Calculated properties

Ta₂AlScO₈ [No. 10] | GW (G0W0 from r2SCAN) | calculated largest gap near E_F 4.046 eV | calculated E_LUMO − E_HOMO 4.046 eV
NiK₂Br₅ [No. 107], Se_Br (5-fold site), 1 of 20 replaced | HSE06 (remark: doubtful) | calculated largest gap near E_F 0.872 eV
Zr3HfO8 [Pmm2], neutral O vacancy (site 2 of 6), 24-atom cell | WC | calculated largest gap near E_F 2.673 eV | calculated E_LUMO − E_HOMO 0.795 eV
InNa₃Cl₆ [No. 148], neutral Naᵢ, supercell of 30 atoms | r2SCAN | calculated largest gap near E_F 2.945 eV | calculated E_LUMO − E_HOMO 0.492 eV
PdK₅O₂Br [No. 123], Sr_K (10-fold site), 1 of 20 replaced | HSE06 (remark: doubtful) | calculated largest gap near E_F 1.436 eV | net magnetic moment of the simulation cell (spin only) 0.497 μ_B | largest on-site spin moment 0.022 μ_B
CdInSbSe [R3m] | PBE0 | calculated largest gap near E_F 1.162 eV | calculated E_LUMO − E_HOMO 1.162 eV
Mg₂SiO₄ [No. 164], Te_Si, 1 of 6 replaced | HSE06 | calculated largest gap near E_F 4.377 eV | calculated E_LUMO − E_HOMO 4.377 eV; vs measured: undoped Mg2SiO4 (forsterite, Pnma): band gap = 8.8 eV
ordered Cd₀.₇₅Zn₀.₂₅Se₀.₂₅Te₀.₇₅ [No. 25], Sb_Cd (next to 1 Se and 3 Te), 1 of 12 replaced | PBEsol+D3(BJ) (remark: doubtful: the moment doesn't fit the electron count, so bands are partly filled on this k-mesh) | calculated largest gap near E_F 0.715 eV | calculated E_LUMO − E_HOMO 0.000 eV
Al2O3 [Pbcn], P substituting for O (site 1 of 2), 1 in 24 | HSE06 | calculated largest gap near E_F 2.456 eV | calculated E_LUMO − E_HOMO 1.778 eV | net magnetic moment of the simulation cell (spin only) 1 μ_B | largest on-site spin moment 0.372 μ_B; vs measured: undoped Al2O3 (phase not stated): band gap = 8.8 eV
baddeleyite-type TaNO, Ca_Ta, 1 of 8 replaced | HSE06 (remark: doubtful: the cells may be in different spin or electronic states, so their differences needn't come from the stated change) | calculated largest gap near E_F 2.049 eV | calculated E_LUMO − E_HOMO 0.000 eV; vs measured: undoped TaNO (P21/c): band gap = 2.5 eV
Ga8P3As4Sb [Pm], Sn substituting for As (site 2 of 4), 1 in 8 | HSE06 | calculated largest gap near E_F 0.587 eV | calculated E_LUMO − E_HOMO 0.000 eV
Ga₂Se₅ [No. 87], Sn_Ga, 1 of 8 replaced | DD-RSH-CAM | calculated largest gap near E_F 1.093 eV | calculated E_LUMO − E_HOMO 0.484 eV | net magnetic moment of the simulation cell (spin only) 1 μ_B | largest on-site spin moment 0.179 μ_B